Simulation summary

1. (10$\bar{1}$)-oriented monoclinic MnIr$_5$ surface (P2/m), terminated by a half-occupied layer of Mn over Ir: DFT-r2SCAN surface energy 2.59 J/m²
2. Sr2PdAuIn4 (Amm2), (100) surface, ending in half a plane of SrAu over In: DFT-r2SCAN surface energy 0.90 J/m²
3. (100)-oriented monoclinic Tl$_2$CO$_3$ surface (C2/m), terminated by Tl over Tl and CO$_3$: r2SCAN+rVV10 surface energy 0.20 J/m²
4. (100)-oriented cubic LaCu$_3$Fe$_4$O$_{12}$ surface (Im$\bar{3}$), terminated by a half-occupied layer of Fe over 2 O: r2SCAN+U surface energy 1.94 J/m²
5. (10$\bar{1}$)-oriented double perovskite Sr$_2$HoRuO$_6$ surface, terminated by O over O and O: DFT-r2SCAN surface energy 1.36 J/m²
6. (01$\bar{1}$2)-oriented rhombohedral Ca$_2$RhZn$_3$ surface (R$\bar{3}$m), terminated by a half-occupied layer of Zn over Ca: DFT-r2SCAN surface energy 0.91 J/m²
7. (110)-oriented A15 Ta$_3$Sn surface, terminated by a half-occupied layer of Sn over Ta: DFT-r2SCAN surface energy 2.27 J/m²
8. Ba2SrO3 (Immm), (103) surface, ending in O over Ba2SrO: DFT-r2SCAN surface energy 0.45 J/m²